Compound	Space group	Case	Theory	Result
NbSi2	P6_222	vacancy-mediated iron diffusion, on Nb's site, paired with a vacancy of Nb	DFT (r2SCAN)	net atomic charge of Fe from Bader analysis, lowest-energy state 0.12 e; m_Fe, lowest-energy state 1.74 μ_B; ΔV_rel (ground state) -12.5 Å^3; minimum Fe-Si distance in the ground state 2.53 angstrom; minimum Fe-Nb distance in the ground state 3.20 angstrom
AlTiN2	I4_1/amd	iron–vacancy pair moving on the nitrogen sublattice, an ordered alloy	DFT (r2SCAN)	Bader charge on Fe at the saddle point -1.57 e; Fe magnetic moment at the saddle point 0.02 μ_B; relaxation volume at the saddle point 15.1 Å^3; shortest Fe–N separation in the transition-state geometry 1.86 angstrom; shortest Fe–Ti separation in the transition-state geometry 2.05 angstrom; shortest Fe–Al separation in the transition-state geometry 2.22 angstrom